DFT results

According to r2SCAN meta-GGA, a Mo-for-Cd substitution (MoCd) in Cd2GeAs4 (Pnma, #62) (1/8 substitution) has a calculated gap between filled and empty levels of 0.000 eV.

According to HSE06 hybrid DFT, As substituting for Te (site 2 of 2) in Ge7S3Se2Te2 (P1) (1 in 4) (remark: doubtful: it relaxed to a cell whose proportions differ from the given one's by over 8%) has a calculated gap between filled and empty levels of 0.000 eV.

At the HSE06 hybrid DFT level, Pb4AsSbBr2 (P2/m) shows a calculated gap between filled and empty levels of 0.000 eV.

At the GW (G₀W₀@HSE06) level, Na substituting for Li in LiNbO2 (P63/mmc) (25% Na) shows a calculated gap between filled and empty levels of 2.595 eV.

At the optPBE-vdW level, a Ni-for-Fe substitution (NiFe) in Zn4FeZr (F-43m, #216) (1/4 substitution) shows a calculated gap between filled and empty levels of 0.000 eV.

According to r²SCAN0, a Si-for-Al substitution (SiAl) in AlCsSe2 (Ama2, #40) (1/8 substitution) has a calculated gap between filled and empty levels of 2.178 eV, a net spin moment of the cell of 1 μB and a largest spin moment on one atom of 0.201 μB.

According to DD-r²SCANH, a Li-for-Sn substitution (LiSn) in rutile SnO2 (1/8 substitution) has a calculated gap between filled and empty levels of 0.970 eV.

At the HSE06 hybrid DFT level, a neutral Hg vacancy (VHg) (next to 1 Se and 3 Te) in Hg3CdSe2Te2 (R3m, #160) (32-atom host supercell) shows a calculated gap between filled and empty levels of 0.000 eV.

At the DFT-LDA level, a Sn-for-Al substitution (SnAl) (next to 2 As and 2 Sb) in Al3GaAs3Sb (Amm2, #38) (1/12 substitution) shows a calculated gap between filled and empty levels of 0.000 eV.

According to HSE06 hybrid DFT, a P-for-C substitution (PC) (next to 1 H) in ZnC4H2O4 (C2/c, #15) (6.25% P doping) has a calculated gap between filled and empty levels of 2.252 eV, a net spin moment of the cell of 1 μB and a largest spin moment on one atom of 0.157 μB.

According to DFT-LDA, a Ga-for-Mn substitution (GaMn) in MnY2Se4 (I41/amd, #141) (1/4 substitution) (remark: doubtful: the moment doesn't fit the electron count, so bands are partly filled on this k-mesh) has a calculated gap between filled and empty levels of 0.000 eV.

According to revTPSS, NbTaAs2 (Imm2, #44) (subjected to -2.4% equibiaxial strain parallel to (001), a {001} plane of the underlying tetragonal lattice) has a calculated gap between filled and empty levels of 0.000 eV.

According to DFT-LDA, a Sb-for-As substitution (SbAs) (site 1 of 3) in AgGe2As3 (Cc, #9) (1/18 substitution) has a calculated gap between filled and empty levels of 0.000 eV.

According to r2SCAN meta-GGA, an O-for-N substitution (ON) in In4NP3 (Amm2, #38) (1/4 substitution) has a calculated gap between filled and empty levels of 0.000 eV.

At the DD-r²SCANH level, a Cl-for-S substitution (ClS) in SnAu2BaS4 (I222, #23) (1/16 substitution) shows a calculated gap between filled and empty levels of 1.382 eV, a net spin moment of the cell of 1 μB and a largest spin moment on one atom of 0.201 μB.

According to rev-vdW-DF2, Se substituting for Bi in Y4Sb3Bi (Pm-3m) (1 in 4) has a calculated gap between filled and empty levels of 0.000 eV.

At the HSE06 hybrid DFT level, Co substituting for Ni in rhombohedral La2MnNiO6 (R-3) (1 in 4) (remark: doubtful: the run may have ended in a false, metastable or unconverged electronic or spin state) shows a calculated gap between filled and empty levels of 0.000 eV, a net spin moment of the cell of 19 μB and a largest spin moment on one atom of 3.124 μB.

According to DFT-LDA, Pd on a lattice site (PdGe) in Ge (1/54 substitution) has a calculated gap between filled and empty levels of 0.000 eV.

According to DFT (PBEsol), a neutral Sn antisite on the S site (SnS) in SnPb3SSe3 (Amm2, #38) (32-atom host supercell) has a calculated gap between filled and empty levels of 0.000 eV.

According to OFR2, Bi substituting for Se (site 5 of 8) in Ga3AlSe4 (P3m1) (1 in 24) has a calculated gap between filled and empty levels of 0.000 eV.

According to WC, a Hg-for-In substitution (HgIn) (site 4 of 7) in GaIn7As6Sb2 (Pm, #6) (14.3% Hg doping) has a calculated gap between filled and empty levels of 0.000 eV.

At the DFT-LDA level, a neutral In antisite on the Ga site (InGa) (site 1 of 3) in Ga3In3Se5Te (P3m1, #156) (48-atom host supercell) shows a calculated gap between filled and empty levels of 0.186 eV.

At the revTPSS level, a neutral N vacancy (VN) in PbC2N2S2 (C2/c, #15) (28-atom host supercell) shows a calculated gap between filled and empty levels of 0.615 eV.

According to DFT (PBEsol), CdHgSeTe (R3m, #160) has a calculated gap between filled and empty levels of 0.000 eV.